Simulation summary

wurtzite InN, +0.75% axial strain in the [1-100] direction; r2SCAN meta-GGA; total energy per atom referenced to zero strain 0.388 meV atom⁻¹; uniaxial normal stress (compression negative) 1.191 GPa
GaIn3SSe3 [P3m1], biaxially strained by +3% in the (0001) plane; DFT-LDA; total energy per atom referenced to zero strain 11.50 meV atom⁻¹; mean in-plane stress (negative in compression) 2.245 GPa
Ce2BiO2 [I4/mmm], +1.5% biaxial strain in the (100) plane; PET-OMat-S (machine-learned potential); total energy per atom referenced to zero strain 3.866 meV atom⁻¹; mean in-plane stress (negative in compression) 1.796 GPa
cubic GeTe [Fm-3m], biaxially strained by -3% in the (001) plane; MACE-MPA-0 (machine-learned potential); total energy per atom referenced to zero strain 24.38 meV atom⁻¹; mean in-plane stress (negative in compression) -5.220 GPa